Formula & Symmetry & Functional & Net moment [μB per atom] \\
\hline
half-Heusler YbAuBi & - & DFT-r2SCAN & 0.00 \\
LiBH₄ & F-43m, cubic & DFT-r2SCAN & 0.00 \\